| Crystal | Space group | Method | Remark | Result |
|---|---|---|---|---|
| ScCuAu | I4mm | DFT (r2SCAN) | - | calculated energy gap including spin-orbit interaction 0.00 eV |
| TbNiGa | No. 62 | DFT (r2SCAN) | - | elastic constant C44 38.6 GPa; elastic constant C55 11.3 GPa; elastic constant C66 28.1 GPa |
| La2Pd4ZnAs3 | No. 115 | DFT (r2SCAN) | metallic, and in good metals electrons carry most of the heat | bulk modulus divided by modulus of rigidity 3.30; speed of longitudinal sound waves 4.32 km/s; transverse speed of sound 2.01 km/s; mean sound speed 2.26 km/s; T_Debye 251 K; minimum phonon thermal conductivity 0.64 W/mK |
| Y3Mn2Sb3O14 | No. 166 | hybrid DFT (HSE06) | - | calculated min. direct gap 2.53 eV; calculated energy gap including spin-orbit interaction 2.52 eV |